Calculated properties

We ran r2SCAN+rVV10 on a Hg2Ge2As3P(001) slab (C2) (Hg termination above As) and found that its vacuum work function is 4.89 eV. We ran DFT (r2SCAN) on an AlNiY(10-10) slab (P-62m) (Y termination above Ni) and found that its vacuum work function is 3.02 eV. We ran r2SCAN+rVV10 on a lanthanum chromium triantimonide(110) slab (Pbcm) (Sb termination above Sb and La) and found that its vacuum work function is 4.34 eV. We ran DFT (r2SCAN) on a Zn4AuZr(10-10) slab (P6/mmm) (2 Zn termination above ZrAu) and found that its vacuum work function is 4.23 eV. We ran DFT (r2SCAN) on a Fe2CaP2(001) slab (I4/mmm) (P termination above 2 Fe) and found that its vacuum work function is 5.42 eV. When the (20-1) surface of NiTi4S8 (C2/m) (ending in Ni over 4 S) is calculated with DFT (r2SCAN), the vacuum work function is 4.63 eV. We ran DFT (r2SCAN) on a tetragonal CuZr2(101) slab (Zr termination above Zr) and found that its vacuum work function is 3.54 eV. When an In8IrY2(100) slab (P4/mmm) (Y2IrIn3 termination above 5 In) is calculated with DFT (r2SCAN), the vacuum work function is 3.82 eV.